## Ni6Pd (R-3)
MACE-MPA-0 (machine-learned potential) results
polycrystalline shear modulus in the Voigt-Reuss-Hill approximation: 83.26 GPa
E_Hill: 219.6 GPa
elastic tensor component C11: 340.9 GPa
elastic tensor component C12: 148.0 GPa
elastic tensor component C13: 120.0 GPa
elastic tensor component C33: 360.7 GPa

## SrSnO3 (Pm-3m), on the lattice of BaSnO3
GGA-PBE results
polycrystalline shear modulus in the Voigt-Reuss-Hill approximation: 76.40 GPa
E_Hill: 187.2 GPa
elastic tensor component C11: 220.4 GPa
elastic tensor component C12: 59.92 GPa
elastic tensor component C44: 73.94 GPa

## ordered MgS0.5Te0.5 (P3m1)
SevenNet-0 (machine-learned potential) results
polycrystalline shear modulus in the Voigt-Reuss-Hill approximation: 15.97 GPa
E_Hill: 42.47 GPa
elastic tensor component C11: 67.28 GPa
elastic tensor component C12: 33.19 GPa
elastic tensor component C13: 27.31 GPa
elastic tensor component C33: 64.47 GPa

## C3Ge5 (P-43m)
GGA-PBE results
polycrystalline shear modulus in the Voigt-Reuss-Hill approximation: 94.43 GPa
E_Hill: 225.0 GPa
elastic tensor component C11: 218.3 GPa
elastic tensor component C12: 72.99 GPa
elastic tensor component C44: 112.5 GPa
ν_VRH: 0.191

## Ni3SnBi (P-6m2)
MACE-MPA-0 (machine-learned potential) results
polycrystalline shear modulus in the Voigt-Reuss-Hill approximation: 42.58 GPa
E_Hill: 112.7 GPa
elastic tensor component C11: 168.2 GPa
elastic tensor component C12: 98.54 GPa
elastic tensor component C13: 54.13 GPa
elastic tensor component C33: 207.5 GPa

## MoN5V4 (R-3m)
GFN1-xTB (tight binding) results
remark: doubtful: it relaxed to a cell whose proportions differ from the given one's by over 8%
polycrystalline shear modulus in the Voigt-Reuss-Hill approximation: 33.71 GPa
E_Hill: 95.21 GPa
elastic tensor component C11: 242.0 GPa
elastic tensor component C12: 222.0 GPa
elastic tensor component C13: 108.9 GPa
elastic tensor component C33: 276.7 GPa

## rock-salt SSr (Fm-3m)
PET-MAD-S 1.6+D3(BJ) (machine-learned potential) results
polycrystalline shear modulus in the Voigt-Reuss-Hill approximation: 36.13 GPa
E_Hill: 88.82 GPa
elastic tensor component C11: 125.9 GPa
elastic tensor component C12: 19.01 GPa
elastic tensor component C44: 27.68 GPa
ν_VRH: 0.229

## N8Si3Ti3 (R-3m)
PET-OMat-S+D3(BJ) (machine-learned potential) results
polycrystalline shear modulus in the Voigt-Reuss-Hill approximation: 99.09 GPa
E_Hill: 262.4 GPa
elastic tensor component C11: 409.6 GPa
elastic tensor component C12: 156.7 GPa
elastic tensor component C13: 160.6 GPa
elastic tensor component C33: 467.5 GPa

## cubic perovskite Cl3CsCu
GGA-PBE results
remark: doubtful
polycrystalline shear modulus in the Voigt-Reuss-Hill approximation: 18.08 GPa
E_Hill: 45.90 GPa
elastic tensor component C11: 50.56 GPa
elastic tensor component C12: 24.45 GPa
elastic tensor component C44: 22.49 GPa
ν_VRH: 0.269

## La4Mn3FeSi4 (Pmm2)
PET-OMat-S (machine-learned potential) results
polycrystalline shear modulus in the Voigt-Reuss-Hill approximation: 29.00 GPa
E_Hill: 59.74 GPa
ν_VRH: 0.030
polycrystalline longitudinal sound velocity: 3.182 km/s
S-wave velocity of the polycrystalline material: 2.215 km/s
ΘD (elastic): 260.6 K

## AlGaBi2 (P4/mmm)
PET-OMAD-S (machine-learned potential) results
polycrystalline shear modulus in the Voigt-Reuss-Hill approximation: 10.47 GPa
E_Hill: 29.33 GPa
elastic tensor component C11: 69.13 GPa
elastic tensor component C12: 51.97 GPa
elastic tensor component C13: 43.80 GPa
elastic tensor component C33: 47.15 GPa

## MnO4TiZn (Imma)
rigid-ion Morse (force field) results
polycrystalline shear modulus in the Voigt-Reuss-Hill approximation: 68.85 GPa
E_Hill: 177.8 GPa

## TiCu (C2/m)
EAM (force field) results
remark: doubtful: it relaxed to a cell whose proportions differ from the given one's by over 8%
polycrystalline shear modulus in the Voigt-Reuss-Hill approximation: 31.13 GPa
E_Hill: 84.97 GPa
ν_VRH: 0.365
polycrystalline longitudinal sound velocity: 4.914 km/s
S-wave velocity of the polycrystalline material: 2.267 km/s
ΘD (elastic): 306.5 K
measured: Cu0.5Ti0.5 (alloy, amorphous): Debye temperature 326 K (calorimetric, melt-spun ribbon, from low-temperature T^3 term, pulse calorimetry); TiCu (amorphous): Young's modulus 98.6 GPa (metallic glass), Poisson's ratio 0.36 (293 K)

## ordered CsGeBr1.5I1.5 (Pmmm)
PET-OMat-S (machine-learned potential) results
polycrystalline shear modulus in the Voigt-Reuss-Hill approximation: 10.55 GPa
E_Hill: 27.00 GPa

## ferroelectric LiO3Ta (R3c)
GGA-PBEsol results
polycrystalline shear modulus in the Voigt-Reuss-Hill approximation: 91.34 GPa
E_Hill: 222.5 GPa
elastic tensor component C11: 236.0 GPa
elastic tensor component C12: 51.83 GPa
elastic tensor component C13: 86.15 GPa
measured: shear modulus 92.02 GPa (trigonal, 298 K, Hill average of measured adiabatic single-crystal elastic constants), Young's modulus 200 GPa (approximate value), C11 228 GPa (single crystal, 298 K, constant electric field), C12 47 GPa (single crystal, 298 K), C13 79 GPa

## Co2Se4Zn (Fd-3m)
MACE-MPA-0 (machine-learned potential) results
polycrystalline shear modulus in the Voigt-Reuss-Hill approximation: 38.23 GPa
E_Hill: 100.1 GPa
elastic tensor component C11: 128.8 GPa
elastic tensor component C12: 66.33 GPa
elastic tensor component C44: 43.77 GPa
ν_VRH: 0.309